DFT results

Q: What does r²SCAN+rVV10 give for amorphous Ge–As–Te–Se (23 at.% Ge, 18 at.% As, 18 at.% Te and 41 at.% Se) (remark: a learned potential made the glass; this method failed its lab check; its conductivities tend to be low)?
A: The AF thermal conductivity at 300 K is 0.137 W m⁻¹ K⁻¹ and the heat diffusivity at 300 K is 0.106 mm²/s.

Task: estimate the r²SCAN+rVV10 result for amorphous zinc indium gallium oxide (Zn0.44In0.3Ga0.26O1.28) (remark: a learned potential made the glass; this method failed its lab check; its conductivities tend to be low).
Answer: AF thermal conductivity at 300 K 0.787 W m⁻¹ K⁻¹ and heat diffusivity at 300 K 0.298 mm²/s

Q: What does r²SCAN+rVV10 give for amorphous Si64H25C11 at 2.160 g/cm³ (remark: a learned potential made the glass; the alloy has partly unmixed; this method failed its lab check; its conductivities tend to be low)?
A: The AF thermal conductivity at 300 K is 0.620 W m⁻¹ K⁻¹ and the heat diffusivity at 300 K is 0.353 mm²/s.

Q: What does r²SCAN+rVV10 give for amorphous Hf0.53W0.28Ge0.12Ti0.07Ox (remark: a learned potential made the glass; the cells have voids; this method failed its lab check; its conductivities tend to be low)?
A: The AF thermal conductivity at 300 K is 0.602 W m⁻¹ K⁻¹ and the heat diffusivity at 300 K is 0.279 mm²/s.

Task: estimate the r²SCAN+rVV10 result for amorphous Ga0.67In0.18Zn0.09Al0.06Ox (remark: a learned potential made the glass; this method failed its lab check; its conductivities tend to be low).
Answer: AF thermal conductivity at 300 K 0.832 W m⁻¹ K⁻¹ and heat diffusivity at 300 K 0.326 mm²/s

Task: estimate the r²SCAN+rVV10 result for amorphous Bi0.58Nb0.42Ox (remark: a learned potential made the glass; this method failed its lab check; its conductivities tend to be low).
Answer: AF thermal conductivity at 300 K 0.574 W m⁻¹ K⁻¹ and heat diffusivity at 300 K 0.275 mm²/s

Task: estimate the r²SCAN+rVV10 result for amorphous Si41N30B29 at 2.800 g/cm³ (remark: a learned potential made the glass; this method failed its lab check; its conductivities tend to be low).
Answer: AF thermal conductivity at 300 K 1.01 W m⁻¹ K⁻¹ and heat diffusivity at 300 K 0.462 mm²/s

Task: estimate the r²SCAN+rVV10 result for amorphous silicon magnesium barium aluminum oxynitride (Si0.62Mg0.17Ba0.11Al0.1O1.215N0.304) (remark: a learned potential made the glass; this method failed its lab check; its conductivities tend to be low).
Answer: AF thermal conductivity at 300 K 0.880 W m⁻¹ K⁻¹ and heat diffusivity at 300 K 0.450 mm²/s

Q: What does r²SCAN+rVV10 give for amorphous Al0.31Ta0.26Hf0.23La0.2Ox (remark: a learned potential made the glass; this method failed its lab check; its conductivities tend to be low)?
A: The AF thermal conductivity at 300 K is 0.744 W m⁻¹ K⁻¹ and the heat diffusivity at 300 K is 0.322 mm²/s.

Task: estimate the r²SCAN+rVV10 result for amorphous Al39La37Mg24 oxide (remark: a learned potential made the glass; this method failed its lab check; its conductivities tend to be low).
Answer: AF thermal conductivity at 300 K 0.857 W m⁻¹ K⁻¹ and heat diffusivity at 300 K 0.383 mm²/s

Q: What does r²SCAN+rVV10 give for amorphous Ge–Si–Se (43 at.% Ge, 20 at.% Si and 37 at.% Se) (remark: a learned potential made the glass; this method failed its lab check; its conductivities tend to be low)?
A: The AF thermal conductivity at 300 K is 0.227 W m⁻¹ K⁻¹ and the heat diffusivity at 300 K is 0.154 mm²/s.

Task: estimate the r²SCAN+rVV10 result for amorphous SnAlOx (Sn:Al = 78:22) (remark: a learned potential made the glass; this method failed its lab check; its conductivities tend to be low).
Answer: AF thermal conductivity at 300 K 0.822 W m⁻¹ K⁻¹ and heat diffusivity at 300 K 0.336 mm²/s

Q: What does r²SCAN+rVV10 give for amorphous Si0.56Al0.17Ge0.16Zr0.11Ox (remark: a learned potential made the glass; this method failed its lab check; its conductivities tend to be low)?
A: The AF thermal conductivity at 300 K is 0.798 W m⁻¹ K⁻¹ and the heat diffusivity at 300 K is 0.415 mm²/s.

Q: What does r²SCAN+rVV10 give for amorphous Al0.61Zr0.32Nb0.07Ox (remark: a learned potential made the glass; this method failed its lab check; its conductivities tend to be low)?
A: The AF thermal conductivity at 300 K is 1.14 W m⁻¹ K⁻¹ and the heat diffusivity at 300 K is 0.458 mm²/s.

Task: estimate the r²SCAN+rVV10 result for amorphous Al0.67Ba0.33Ox (remark: a learned potential made the glass; this method failed its lab check; its conductivities tend to be low).
Answer: AF thermal conductivity at 300 K 0.689 W m⁻¹ K⁻¹ and heat diffusivity at 300 K 0.362 mm²/s

Task: estimate the r²SCAN+rVV10 result for amorphous Ti0.67Ta0.28Pb0.05Ox (remark: a learned potential made the glass; this method failed its lab check; its conductivities tend to be low).
Answer: AF thermal conductivity at 300 K 0.898 W m⁻¹ K⁻¹ and heat diffusivity at 300 K 0.364 mm²/s